Simulation summary

DFT-HSE06 run on Pb3CdSnTe5 [No. 160], (0001) in-plane biaxial strain of -0.8% finished: theoretical smallest direct gap = 0.985 eV
HSE06+D3 run on POCl3 [No. 31], at 1.5 gigapascals finished: theoretical energy band gap = 6.44 eV
DFT-r2SCAN run on MgPb3S4 [No. 166] finished: bulk modulus K = 62 GPa
DFT-PBEsol run on Co3PtCu3 [No. 44] finished: atomic volume = 11.6 A^3/atom
DFT-HSE06 run on ScAgZn6 [No. 123] finished: density of electronic states g(E) within roughly 0.2 eV on either side of the Fermi level = 0.223 states/eV per atom
DFT-PBEsol run on Mg4ZnS4Se [P1] finished: atomic volume = 22.5 A^3/atom
DFT-HSE06 run on Fe3Co3Pt2 [No. 69] finished: density of electronic states g(E) within roughly 0.2 eV on either side of the Fermi level = 0.221 states/eV per atom, spin polarization near the Fermi level = -36.32 %, maximum atom-resolved spin moment = 3.378 μ_B
DFT-r2SCAN run on ordered AlSe0.5S0.5 [No. 11], constrained to the Ga2SeS lattice finished: directionally averaged hole effective mass (harmonic mean) = 0.563 m0